Simulation summary

[SOGGA] SrCd2F6 (space group P-31m): mean high-frequency relative permittivity = 2.351, mean long-wavelength refractive index = 1.533, double refraction (n_e − n_o) = -0.055
[PET-OMAD-S (machine-learned potential)] Sr2SbBr (space group I4_1/amd): E_form = -1.54 eV atom⁻¹